DFT results

At the RPBE level, Pd_6 adsorbed on the (2×1) O/W(110) surface with 0.50 ML O in triply coordinated sites (lowest form found, unreacted with the surface) (remark: the same calculation in r2SCAN+rVV10 missed its lab check; a larger cell may hold a lower, longer shape; this method wrongly makes the bulk metal magnetic; the flat form isn't level) shows a per-atom energy with the bulk metal as zero of 0.30 eV.

According to PBEsol, a 6-atom Zn cluster on bare β-Si3N4(0001) (lowest form found, unreacted with the surface) (remark: the same calculation in r2SCAN+rVV10 missed its lab check; a cluster changed between flat and heaped in this method; the surface is metastable, as it has a lower form; the flat form isn't level) has a per-atom energy with the bulk metal as zero of -0.32 eV, a per-atom atomisation energy of the adsorbed cluster into gas-phase atoms, leaving the clean slab of 1.90 eV, an energy required to break up into separate 4- and 2-atom clusters on the surface of 0.55 eV and an energy required to break up into separate 3- and 3-atom clusters on the surface of -1.72 eV.

At the PBEsol level, Ti_5 on clean GaN(101̄0) (lowest form found, unreacted with the surface) (remark: the same calculation in r2SCAN+rVV10 missed its lab check; rests on an intact structure that is metastable against reacting with the surface) shows a per-atom energy with the bulk metal as zero of 0.78 eV and a per-atom atomisation energy of the adsorbed cluster into gas-phase atoms, leaving the clean slab of 5.04 eV.